HfMnAu4 (P4/mmm), Sc substituting for Hf, 1 in 4
functional: r²SCAN
a-axis lattice constant: 3.487 Å
c: 8.720 Å
average of the 10 shortest interatomic distances from the doping site: 2.892 Å
lattice volume change on a per-atom basis: -0.157 %

Ga5AlN5As (Cm), C substituting for N (site 3 of 5), 1 in 15
functional: r²SCAN
a-axis lattice constant: 12.30 Å
length of lattice vector b: 3.251 Å
c: 7.977 Å
average of the 4 shortest interatomic distances from the doping site: 1.947 Å
lattice volume change on a per-atom basis: 0.007 %

BaLaNO (Pmc21, #26), P substituting for N, 25% P-doped
functional: HSE06
a-axis lattice constant: 4.317 Å
length of lattice vector b: 7.412 Å
c: 6.257 Å
average of the 4 shortest interatomic distances from the doping site: 2.853 Å
lattice volume change on a per-atom basis: 5.467 %

SrZrSe3 (Pnma)
functional: r²SCAN
a-axis lattice constant: 9.041 Å
length of lattice vector b: 3.987 Å
c: 14.56 Å